{"formula": "CeBS3", "sg": "Pna21", "case": "at 600 K", "xc": "r2SCAN", "cutoff frequency for 50% of the phonon heat transport [cm-1]": 40, "cutoff frequency for 90% of the phonon heat transport [cm-1]": 101}
{"formula": "K2Al2Si3O10", "sg": "Fdd2", "xc": "r2SCAN", "total (electronic + ionic) dielectric constant": 9.4}
{"formula": "matlockite-type terbium oxide chloride", "case": "p-type carriers", "xc": "r2SCAN+SOC", "Seebeck coefficient S at T = 300 K and doping concentration 1e+18 cm⁻³ [uV/K]": 626, "Seebeck coefficient S at T = 300 K and doping concentration 1e+19 cm⁻³ [uV/K]": 431, "Seebeck coefficient S at T = 300 K and doping concentration 1e+20 cm⁻³ [uV/K]": 258, "Seebeck coefficient S at T = 300 K and doping concentration 1e+21 cm⁻³ [uV/K]": 137}
{"formula": "SnTi3O8", "sg": "P2", "case": "at T = 300 K", "xc": "r2SCAN", "lattice contribution to the thermal conductivity parallel to a [W m-1 K-1]": 8.1, "κ_lat (b axis) [W m-1 K-1]": 5.6, "c-axis phonon thermal conductivity k_ph [W m-1 K-1]": 9.5}